Computed values

the reaction CH3CH* → CH3C* + H* on Mo(111) by rev-vdW-DF2 (remark: this method missed its lab check) => forward barrier E_a,fwd, referenced to the adsorbed reactant 0.19 eV
the reaction PO* → O* + P* on Rh(211) by RPBE//rev-vdW-DF2 => forward barrier E_a,fwd, referenced to the adsorbed reactant 1.06 eV
MoO(OH)Cl2* → MoOCl2* + OH* on Si-terminated tetragonal MoSi2(112) by r2SCAN+rVV10//rev-vdW-DF2 (remark: the same calculation in rev-vdW-DF2 missed its lab check) => forward barrier E_a,fwd, referenced to the adsorbed reactant 0.10 eV
CC(O)O(ads) → CO2(ads) + C(ads) on Ir(211) by RPBE//rev-vdW-DF2 => forward barrier E_a,fwd, referenced to the adsorbed reactant 0.93 eV
bond cleavage in Ta(NH3)* yielding Ta(NH2)* + H* on ε-TaN(10-11) terminated by N atoms by r2SCAN+rVV10//rev-vdW-DF2 (remark: the same calculation in rev-vdW-DF2 missed its lab check; the barrier may be too low, as DFT didn't follow the whole path) => forward barrier E_a,fwd, referenced to the adsorbed reactant 0.33 eV
the reaction Al(C2H5)2(hfac)* → Al(C2H5)2* + hfac* on Al-terminated θ-CuAl2(001), hfac: hexafluoroacetylacetonate by rev-vdW-DF2 (remark: this method missed its lab check; the barrier may be too low, as DFT didn't follow the whole path; DFT didn't follow the whole path) => forward barrier E_a,fwd, referenced to the adsorbed reactant 1.17 eV, E_a,app (from the gas-phase reactant) -1.38 eV
the reaction Si(CH3)3(OC(CH3)(CHC(CH3)(O)))* → acac* + Si(CH3)3* on Ru(0001), acac: acetylacetonate by RPBE//rev-vdW-DF2 (remark: the reactant is unbound in this method, so this means little) => forward barrier E_a,fwd, referenced to the adsorbed reactant 1.32 eV
COOH* → CO* + OH* on the Ni/Si-terminated NiSi(010) surface (b < a < c) by rev-vdW-DF2 (remark: this method missed its lab check; the saddle is mainly another motion than the bond's breaking) => forward barrier E_a,fwd, referenced to the adsorbed reactant 0.63 eV